First-principles data

When one Mg atom on free-standing single-layer h-BN with a one-ring hole of six atoms, mono-H-terminated at its 6 rim atoms is calculated with HSE06+rVV10 on r2SCAN+rVV10 geometries (remark: the same calculation in r2SCAN+rVV10 missed its lab check), the binding energy at the most stable site, relative to the free atom (positive = bound) is 0.17 eV, the energy at the top of the pass-through barrier, relative to the atom far from the sheet is 1.90 eV, the most favorable site energy, adatom on the perfect sheet as reference is -0.01 eV and the ΔETS for passing through the sheet (ref. adatom on pristine sheet) is 2.06 eV.
When an O atom (bonded to 1 In, 2 Ga and 1 Zn; 2.94 Å from the defect) at an O vacancy holding one H (charge -1; as H on metal; the missing O was bonded to 2 In, 1 Ga and 1 Zn; nearest metals Zn at 1.9 Å, Ga at 2.0 Å, In at 2.1 Å, In at 2.4 Å and Ga at 3.4 Å) in amorphous 3:1:2 indium-gallium-zinc oxide is calculated with r²SCAN (remark: such values missed their lab check; a learned potential made the glass; it may ionize in a larger cell; metals trap two of the electrons, and in HSE06 such forms are almost never as stable as charge +1), the NQCC C_Q for ¹⁷O is 2.56 MHz and the η (EFG) is 0.76.
We ran r2SCAN ΔSCF on the Re_Si defect in c-silicon (charge -1, atom: Si with 1 Re at 2.34 Å and 3 Si at 2.36 Å, 2.3 Å from the defect) (remark: such values missed their lab check; one k-point can split like atoms by about 0.3 eV; the frozen core may make Si's shifts 10 to 20% too large) and found that its Si 2p core-electron binding energy shift (ΔCEBE) relative to the pristine lattice is -0.83 eV, its Si 2p BE shift due to initial-state effects, relative to the perfect lattice is -0.83 eV and its core-hole screening component of the silicon 2p XPS chemical shift vs. the defect-free crystal is 0.00 eV.
We ran scalar-relativistic r2SCAN on an isolated system of one neutral lithium atom and one neutral lead atom (pair energy minus the sum of the isolated-atom energies, lowest state found) (remark: not checked against measurements; lacks spin-orbit coupling, which matters here) and found that its interaction energy ΔE_int at 1.3 Å is 13.10 eV, its interaction energy ΔE_int at 1.4 Å is 9.077 eV, its interaction energy ΔE_int at 1.5 Å is 6.063 eV, its interaction energy ΔE_int at 1.6 Å is 3.869 eV, its interaction energy ΔE_int at 1.8 Å is 1.081 eV and its interaction energy ΔE_int at 2 Å is -0.395 eV.
When the gas-phase reaction LaCl2I → LaCl2 + I is calculated with CCSD(T)//PBE0-D3(BJ) (remark: not checked against measurements), the enthalpy of bond dissociation at 298 K is 373.5 kJ/mol.
When an O atom (bonded to 1 Ga and 2 Zn; 3.60 Å from the defect) at an O vacancy holding one H (charge -1; as H on metal; the missing O was bonded to 2 In and 2 Zn; nearest metals In at 1.5 Å, In at 2.1 Å, Zn at 2.5 Å, Zn at 2.6 Å and Ga at 3.9 Å) in low-density amorphous structure of InGaZnO4 at 5.24 grams per cubic centimetre is calculated with r²SCAN (remark: such values missed their lab check; a learned potential made the glass; metals trap two of the electrons, and in HSE06 such forms are almost never as stable as charge +1), the NQCC C_Q for ¹⁷O is 5.00 MHz and the η (EFG) is 0.14.
We ran r2SCAN+rVV10 on a bilayer of H-WSTe (Te-W-S from the bottom) on MoSe2 with its upper layer shifted 5/6 of the cell's long diagonal from AbA AcA stacking (sites lettered from the bottom, anions in capitals, strained to a common lattice, AbA BaB is at 1/3) (remark: not checked against measurements) and found that its total energy minus that of the AbA BaB stacking sequence is 56.36 meV per unit cell, its interlayer distance between facing atomic planes is 3.819 angstrom and its electrostatic potential of the top vacuum region relative to the bottom one is -1350.9 mV.
When PF2 on Rh(111) is calculated with optB88-vdW//rev-vdW-DF2 (remark: the same calculation in rev-vdW-DF2 missed its lab check), the E_f [HF(g)/PH3(g)/H2(g) reference] is -2.94 eV.
When the aqueous equilibrium [Fe(C3H2O4)(H2O)4]⁺ ⇌ [Fe(C3H2O4)(OH)(H2O)3] + H⁺ (ligand, in any protonation state: malonate) is calculated with ωB97M-V/SMD//B3LYP-D4 with no outer waters and a literature proton hydration energy (remark: this method missed its lab check; the method's mean absolute error on like measurements is 4.1 log units), the dissociation constant (pKa, 25 °C) is -0.3 and the standard reaction Gibbs energy at 25 °C is -2.0 kJ/mol.
We ran r²SCAN on Al in place of Ru at the Σ = 9 (221) symmetric tilt grain boundary (tilt axis [1-10]) in CsCl-type RuAl (minimum-energy site, area per antisite 0.80 nm²) and found that its r_min(Al-Ru), measured from the antisite atom is 2.44 angstrom, its d_min(Al-Al) from the antisite atom is 2.52 angstrom, its Bader atomic charge, Al antisite atom is 1.49 e and its Voronoi volume at the Al antisite site is 14.9 Å³.
When the As_Hf defect in m-hafnium oxide (spin-1/2 center with charge -2 and roughly C1 symmetry) is calculated with PBEsol on HSE06 geometries (remark: this charge is never the stable one), the combined contribution of all arsenic atoms to the net spin magnetisation is 0.54 electrons, the combined contribution of all hafnium atoms to the net spin magnetisation is 0.11 electrons and the combined contribution of all oxygen atoms to the net spin magnetisation is 0.35 electrons.
When gaseous SiMe2(NHMe)⁻ (singlet, anion of: dimethyl(methylamido)silicon) is calculated with ωB97X-D3(BJ), the charge on the Si atom from Hirshfeld population analysis (HPA) is -0.15 e, the least positive Hirshfeld (stockholder) charge on one coordinated methyl group is -0.28 e, the most positive net charge on a single CH3 ligand from Hirshfeld population analysis is -0.27 e and the Hirshfeld charge on the methylamido ligand is -0.30 e.
We ran ωB97M-V//ωB97X-D3(BJ) on the splitting of a free Re(O)H molecule into neutral ReO and H fragments (remark: not checked against measurements; a ground state's spin is unsure; lacks the spin-orbit correction) and found that its bond dissociation energy at 0 K is 3.09 eV.
We ran HSE06 ΔSCF on r2SCAN+rVV10 geometries on an F atom (in F5Mo; bonded to Mo; F-Mo 1.92 Å) of reacted MoF6 (split into F5Mo (on N) and F (on Si)) on amorphous Si3N4 with 4.3 NH2 and 4.3 NH per nm² (coverage 0.86 per nm²) (remark: its lab check passed, but had no case like this; one small patch, and a learned potential made the glass; the surface is metastable, as it has a lower form; other products may be lower; less sure, as electrons probably drifted into a level that the hole pulls down) and found that its fluorine 1s ionisation energy referred to the adsorbate-free surface's vacuum level after calibration against a single measured line is 687.41 eV.
When Hf(NO3)4 adsorbed on a full inhibitor layer of bis(dimethylamino)dimethylsilane (bound by SiMe2(NMe2)2 → SiC6H17N2* + ½ H2; 1.9 per nm²) on bare (0001) face of ruthenium (supercell area of 1.57 nm²) is calculated with rev-vdW-DF2//r2SCAN+rVV10 (remark: not checked against measurements; the inhibitors move aside, over an unknown barrier), the adsorption energy of the intact molecule, negative when bound is -2.25 eV.
We ran r2SCAN with HSE06 band edges on the Ta_i defect in B-niobium pentoxide (C2/c, #15) (at the chemical-potential limit giving the lowest formation energy, Δμ(Ta) = -2.84 eV (elemental reference)) (remark: a lower state may be missing; the guest may have taken a host atom's site; not checked against measurements) and found that its formation energy (charge +3, Fermi level at VBM) is -8.98 eV.
We ran harmonic transition-state theory on r2SCAN+rVV10//rev-vdW-DF2 on loss of one Cl atom from adsorbed MoCl2 to the surface, forming MoCl* and Cl*, on Si-terminated Mo3Si(110) (remark: the same calculation in rev-vdW-DF2 missed its lab check on barriers) and found that its log10 kf(200 °C) in s⁻¹ is 8.6, its log10 kf(300 °C) in s⁻¹ is 9.4, its log10 kf(400 °C) in s⁻¹ is 10.0 and its log10 of the backward rate constant in site⁻¹ s⁻¹ at 300 °C and unit coverages is 10.8.
We ran r2SCAN-D4//ωB97X-D3(BJ) on the gas-phase ion-pair formation e⁻ + Au(PMe3) → Au⁻ + PMe3⁺ + e⁻ (remark: not checked against measurements) and found that its thermochemical threshold at 0 K is 6.98 eV.
We ran transition-state theory with Eckart tunneling on PW6B95-D3(BJ)//ωB97X-D3(BJ) on the exchange reaction Al(CH3)2Cl(g) + SiCl4(g) → Al(CH3)Cl2(g) + SiCl3CH3(g) (remark: not checked against measurements) and found that its decadic logarithm of the reaction rate constant in cm³ per molecule per second at 100 °C in the high-pressure limit is -27.2, its decadic logarithm of the reaction rate constant in cm³ per molecule per second at 200 °C in the high-pressure limit is -24.7, its decadic logarithm of the reaction rate constant in cm³ per molecule per second at 300 °C in the high-pressure limit is -23.1 and its decadic logarithm of the reaction rate constant in cm³ per molecule per second at 400 °C in the high-pressure limit is -21.9.
We ran HSE06 (partly with r2SCAN force constants) + T-matrix and Boltzmann transport on the Sb_Al defect in B3 aluminum arsenide (neutral, defect concentration 1 × 10²⁰ cm⁻³) (remark: the same calculation in r2SCAN missed its lab check; from a small supercell, whose images affect the defect strongly; the force constants are rough) and found that its average rate of phonon scattering by defects at 0.5 THz from bond-stiffness changes alone is 0.35 ns⁻¹, its average rate of phonon scattering by defects at 1 THz from bond-stiffness changes alone is 11 ns⁻¹, its average rate of phonon scattering by defects at 1.5 THz from bond-stiffness changes alone is 410 ns⁻¹, its average rate of phonon scattering by defects at 2 THz from bond-stiffness changes alone is 98 ns⁻¹, its average rate of phonon scattering by defects at 3 THz from bond-stiffness changes alone is 70 ns⁻¹ and its average rate of phonon scattering by defects at 4 THz from bond-stiffness changes alone is 57 ns⁻¹.
When Ta(N(CH3)2)5(NH2) adsorbed on N-terminated ε-TaN(10-11) is calculated with rev-vdW-DF2 (remark: this method missed its lab check; some starts fell apart, so it may be short-lived), the formation energy ΔEf with respect to solid tantalum and gaseous CH4, NH3 and H2 is 5.22 eV.
When the reaction C3H9Si* + H2 → C3H10Si + H* at a full inhibitor layer of (diethylamino)trimethylsilane (bound by SiMe3(NEt2) + H* → SiC3H9* + C4H11N; 0.7 per nm²) on methylated amorphous SiO2 (a model of SiOCH), with 2.8 Si-CH3 and 1.4 OH per nm² (1.45 nm² cell, gas at 10 Pa) is calculated with transition-state theory on rev-vdW-DF2//r2SCAN+rVV10 (remark: r2SCAN+rVV10 missed its lab check on layers' densities and losses; one patch of a glass that a learned potential made; the slab may have a lower form), the log10(r_net / s⁻¹) per site at 150 °C, competing reactions neglected is -27.4, the log10(r_net / s⁻¹) per site at 250 °C, competing reactions neglected is -21.7, the log10(r_net / s⁻¹) per site at 350 °C, competing reactions neglected is -17.7 and the log10(r_net / s⁻¹) per site at 450 °C, competing reactions neglected is -14.9.
We ran r²SCAN on H on O's site in a stack of amorphous HfO2 between TaN(001) electrodes with 4.8 more O per nm² (site coordinated to 2 Hf and 1 Ta, 1.9 Å from the electrode's surface plane at interface 1, 8.0×10¹³ cm⁻²) (remark: one site in one model; the defect moves or rebonds away from this site; only its sign was checked against measurements) and found that its ΔΦe, positive for increasing effective work function is 0.07 eV.
We ran r²SCAN on an In atom (neighbours O at 2.05, 2.09, 2.11, 2.14 and 2.20 Å; nearest metal Zn at 2.95 Å) in amorphous 1:1:2 indium-gallium-zinc oxide (quenched sample no. 5, free of defects) (remark: not checked against measurements; a learned potential made the glass) and found that its initial-state In 1s core-level binding energy shift relative to the In average in the defect-free film is -0.05 eV.